Computed values

crystal & system & method & remark & indium-115 quadrupolar coupling C_Q [MHz] \\
\hline
a-InGaZnO (In:Ga:Zn = 3:1:2) & In atom (bonded to 6 O; to 5 O without the defect; 3.35 Å from the defect) at an O vacancy (charge +2; the missing O was bonded to 2 In and 1 Zn; nearest metals Zn at 2.0 Å, In at 2.3 Å, In at 2.6 Å, Ga at 3.2 Å and Zn at 3.3 Å) & LAK on r²SCAN geometries & such values missed their lab check, which had only other elements; a learned potential made the glass & 295 \\